Simulation summary

Q: What does HSE06 give for rhombohedral PtNi3(10-10) surface (R-3m, #166) (film thickness 4.5 Å)?
A: The vacuum work function is 4.6 eV.

Task: estimate the MS-B86bl result for a Na substitutional on Co in L12 TaCo3 (Pm-3m, #221) (substituted fraction x = 1/24).
Answer: spin polarisation in the vicinity of the Fermi level -5.83 %, net spin magnetisation per cell 5.131 μ_B and max. atomic spin moment m_s 0.801 μ_B